Crystal, Space group, Method, Remark, Result
MnNi2, Cmmm, r2SCAN, -, formation energy -0.19 eV/atom
Fe₆Ga₂B, No. 164, r2SCAN, -, magnetisation μ0M in r2SCAN 1.59 T; self-consistent anisotropy field in r2SCAN 0.8 T; self-consistent bound on the energy product in r2SCAN 505 kJ/m³; self-consistent magnetic hardness κ in r2SCAN 0.51
(310)-oriented SrCaAl₄O₈ surface, No. 44, r2SCAN, -, surface energy 1.52 J/m2
MgZr₂H₆, No. 164, r2SCAN, the crystal is unstable, energy to give off H2 0.75 eV per molecule